First-principles data

PBEsol predicts that hexagonal close-packed aluminum (-0.8% axial strain in the [0001] direction) has a density of states within about 0.2 eV of the Fermi level of 0.423 states/eV per atom and a mean Fermi velocity of 14.59 10⁵ m/s. LDA predicts that tetragonal V2PdCu in P4/mmm, tetragonal (+4.5% shear deformation between [001] and [110]) has a density of states within about 0.2 eV of the Fermi level of 1.011 states/eV per atom and a mean Fermi velocity of 3.072 10⁵ m/s. PBEsol gives tetragonal HfTi4MoSi4 in P4/m, tetragonal (+2.4% axial strain in the [110] direction) a density of states within about 0.2 eV of the Fermi level of 0.459 states/eV per atom, an energy relative to the unstrained cell of 6.990 meV/atom and a uniaxial stress, positive in tension of 6.212 GPa. vdW-DF-C09 gives tetragonal VMoNi8 in P4/m, tetragonal a density of states within about 0.2 eV of the Fermi level of 1.184 states/eV per atom. HSE06 predicts that MgPd5Ag2 in I4/mmm has a density of states within about 0.2 eV of the Fermi level of 0.433 states/eV per atom, a shear modulus (Hill average) of 46.13 GPa, a Young's modulus (Hill average) of 123.7 GPa, an elastic constant C11 of 161.6 GPa, an elastic constant C12 of 117.2 GPa and an elastic constant C13 of 109.2 GPa. mBEEF gives cubic Zr2FeRh in Fm-3m, cubic a density of states within about 0.2 eV of the Fermi level of 0.478 states/eV per atom, a mean Fermi velocity of 4.777 10⁵ m/s, a spin polarisation near the Fermi level of 48.10 % and a largest spin moment on one atom of 1.915 μB. WC predicts that orthorhombic ordered In0.25Ga0.25Al0.5Sb in P222, orthorhombic (+3.38% shear deformation between [010] and [100]) has a density of states within about 0.2 eV of the Fermi level of 0.375 states/eV per atom. r2SCAN gives tetragonal HfRu4Zn2Ge in P4/mmm, tetragonal a density of states within about 0.2 eV of the Fermi level of 0.920 states/eV per atom, a shear modulus (Hill average) of 97.28 GPa, a Young's modulus (Hill average) of 253.5 GPa, an elastic constant C11 of 351.4 GPa, an elastic constant C12 of 120.3 GPa and an elastic constant C13 of 167.6 GPa. SOGGA predicts that tetragonal Zr2NbSb in P4/mmm, tetragonal has a density of states within about 0.2 eV of the Fermi level of 0.591 states/eV per atom and a mean Fermi velocity of 4.134 10⁵ m/s. LDA predicts that monoclinic TiPd2Cu4 in C2/m, monoclinic (constrained to the TiPd2Au4 lattice) has a density of states within about 0.2 eV of the Fermi level of 0.494 states/eV per atom. PBEsol gives tetragonal RuCo2NiAl4 in P4/mmm, tetragonal (+1.2% isotropic strain within the (100) plane) a density of states within about 0.2 eV of the Fermi level of 0.475 states/eV per atom, a largest spin moment on one atom of 0.125 μB, an energy relative to the unstrained cell of 3.271 meV/atom and a mean in-plane stress, positive in tension of 3.689 GPa. PBEsol predicts that tetragonal TaRuN in P4/nmm, tetragonal has a density of states within about 0.2 eV of the Fermi level of 0.701 states/eV per atom. SCAN gives MgLa2CrO6 in R-3 a density of states within about 0.2 eV of the Fermi level of 0.492 states/eV per atom, a spin polarisation near the Fermi level of 100 % and a largest spin moment on one atom of 2.018 μB. r2SCAN gives tetragonal Sc5As4S in I4/mmm, tetragonal a density of states within about 0.2 eV of the Fermi level of 0.228 states/eV per atom, a shear modulus (Hill average) of 64.46 GPa, a Young's modulus (Hill average) of 157.3 GPa, an elastic constant C11 of 173.2 GPa, an elastic constant C12 of 73.41 GPa and an elastic constant C13 of 34.65 GPa. optB88-vdW gives rhombohedral CuAgIrBr6 in R3, rhombohedral (+2.4% isotropic strain within the (0001) plane) a density of states within about 0.2 eV of the Fermi level of 0.941 states/eV per atom. SCAN+rVV10 gives tetragonal NiCu3Al in I4mm, tetragonal a density of states within about 0.2 eV of the Fermi level of 0.427 states/eV per atom. AM05 predicts that monoclinic La4As2SbBi in P2/m, monoclinic has a density of states within about 0.2 eV of the Fermi level of 0.150 states/eV per atom. LDA gives tetragonal TaCoCu2Al4 in P4/mmm, tetragonal a density of states within about 0.2 eV of the Fermi level of 0.598 states/eV per atom. PBEsol predicts that trigonal ScTiSnN in P-3m1, trigonal has a density of states within about 0.2 eV of the Fermi level of 0.474 states/eV per atom, a shear modulus (Hill average) of 86.45 GPa, a Young's modulus (Hill average) of 213.1 GPa, an elastic constant C11 of 249.2 GPa, an elastic constant C12 of 81.89 GPa and an elastic constant C13 of 69.21 GPa. PBEsol gives Mn2S3 in R-3c a density of states within about 0.2 eV of the Fermi level of 0.555 states/eV per atom and a largest spin moment on one atom of 2.071 μB. LAK gives B2 ruthenium aluminide (+3% shear deformation between [001] and [110]) a density of states within about 0.2 eV of the Fermi level of 0.771 states/eV per atom, a mean Fermi velocity of 5.671 10⁵ m/s, an energy relative to the unstrained cell of 4.901 meV/atom and a shear stress of 3.863 GPa. r²SCAN+SOC predicts that trigonal Ca2PdAu3In2 in P3m1, trigonal (at 1 GPa) has a density of states within about 0.2 eV of the Fermi level of 0.455 states/eV per atom. r2SCAN predicts that Mo4Ir3Ni3 in P3m1 has a density of states within about 0.2 eV of the Fermi level of 0.982 states/eV per atom, a spin polarisation near the Fermi level of -22.01 % and a largest spin moment on one atom of 0.610 μB. vdW-DF2 predicts that CrIr3Rh2 in Amm2 has a density of states within about 0.2 eV of the Fermi level of 1.055 states/eV per atom. LDA gives A15 V3Au (-1% axial strain in the [110] direction) a density of states within about 0.2 eV of the Fermi level of 1.795 states/eV per atom. r²SCAN+SOC gives Ti3Mo4 in I4/mmm (+0.8% biaxial strain in the (001) plane) a density of states within about 0.2 eV of the Fermi level of 1.015 states/eV per atom. LDA gives tetragonal FeRh4AuGa2 in P4/mmm, tetragonal ((001) biaxial strain, ε∥ = +3%, ε⊥ = 0) a density of states within about 0.2 eV of the Fermi level of 0.747 states/eV per atom, a spin polarisation near the Fermi level of -1.69 %, a largest spin moment on one atom of 3.092 μB, a magnetocrystalline anisotropy (positive for an easy axis) of 0.078 meV/atom, a magnetocrystalline anisotropy per volume (positive for an easy axis) of 0.876 MJ/m³ and an orbital moment of the most magnetic element of 0.076 μB. PBEsol+SOC gives TiFe3Tl2 in P4/mmm (remark: doubtful) a density of states within about 0.2 eV of the Fermi level of 0.858 states/eV per atom, a largest spin moment on one atom of 2.553 μB and a largest orbital moment on one atom, in size of 0.133 μB. v2-sregTM predicts that rhombohedral ordered Mg0.5Zn0.5La2Ag in R-3m, rhombohedral (+1% axial strain in the [0001] direction) has a density of states within about 0.2 eV of the Fermi level of 1.185 states/eV per atom. PBEsol predicts that rhombohedral La4Ag2PbGa in R-3m, rhombohedral has a density of states within about 0.2 eV of the Fermi level of 0.982 states/eV per atom. r²SCAN+SOC predicts that CoGaAl in P42/mmc has a density of states within about 0.2 eV of the Fermi level of 0.463 states/eV per atom. rev-vdW-DF2 gives 1T-hafnium ditelluride (-1.6% axial strain in the [11-20] direction) a density of states within about 0.2 eV of the Fermi level of 0.299 states/eV per atom, a mean Fermi velocity of 4.849 10⁵ m/s, an energy relative to the unstrained cell of 1.703 meV/atom and a uniaxial stress, positive in tension of -1.109 GPa.